{"formula": "tetragonal yttrium disilicide", "case": "strontium at the yttrium position, on 1 of 10 sublattice sites", "xc": "PBEsol", "substitution energy [eV]": 0.84}
{"formula": "Ca3Ag8", "sg": "Im-3m", "case": "gold at the silver position (6-fold site), on 1 of 32 sublattice sites", "xc": "HSE06", "substitution energy [eV]": -0.55}